Within DFT (r2SCAN), the (110) surface plane of Mn2FePdNi2 [P4mm] (thickness t = 7.7 Å) is found to have a density of electronic states g(E) within roughly 0.2 eV on either side of the Fermi level of 0.482 states/eV per atom, a spin polarisation in the vicinity of the Fermi level of -44.31 % and a highest spin magnetic moment among all atomic sites of 4.266 Bohr magnetons.
Within rVV10, an isolated sheet of Hf2PSe2 [R-3m] (1 monolayer) is found to have a heat of formation of -1.18 eV atom⁻¹.
ZrSn4S7Se3 [P3m1] was studied in DD-r2SCANH, where its theoretical largest energy gap near the Fermi level equals 1.528 eV and its theoretical gap between the highest occupied and lowest unoccupied levels equals 1.528 eV.
Zr4N4At3I [Fmm2] was studied in r2SCAN+rVV10 (remark: doubtful: it includes the strain energy of another functional's geometry), where its heat of formation equals -1.73 eV atom⁻¹.
Within DFT (r2SCAN), Mg3MnN3 [P-3] is found to have a highest spin magnetic moment among all atomic sites of 1.880 Bohr magnetons.
BaSrRu2O6 [I-42m] was studied in DFT (r2SCAN), where its density of electronic states g(E) within roughly 0.2 eV on either side of the Fermi level equals 0.250 states/eV per atom, its spin polarisation in the vicinity of the Fermi level equals -75.85 % and its highest spin magnetic moment among all atomic sites equals 1.256 Bohr magnetons.
A titanium-on-vanadium substitution (site 3 of 4) in V2Nb2C3Si [P3m1] (25% Ti-doped) was studied in HISS, where its density of electronic states g(E) within roughly 0.4 eV on either side of the Fermi level equals 0.348 states/eV per atom.
CuGa2PS2 [I-4m2] was studied in DFT-PBEsol, where its arithmetic mean of the Voigt and Reuss shear moduli equals 41.47 GPa, its VRH-averaged elastic modulus E equals 107.2 GPa, its elastic constant C11 equals 153.8 GPa, its elastic constant C12 equals 37.88 GPa, its elastic constant C13 equals 67.97 GPa and its elastic constant C33 equals 121.4 GPa.